[HSE06 hybrid DFT] bixbyite In2O3 in Ia-3, cubic, nitrogen interstitial (N_i), charge +2, spin 1/2, about C1 symmetry, nucleus: In with 5 O at 2.11 to 2.16 Å, 3.28 Å from the atom with the most spin (remark: the isotropic part lacks core polarization): A_iso(¹¹⁵In) = 39.9 MHz, ¹¹⁵In dipolar hyperfine coupling T (A∥ = A_iso + 2T) = 2.57 MHz